First-principles data

[DFT (PBE)] WMoTe4 (No. 6) (remark: doubtful: the k-mesh, or the interpolation on it, may be too coarse): N(E) within ~0.4 eV of EF = 0.331 states/eV per atom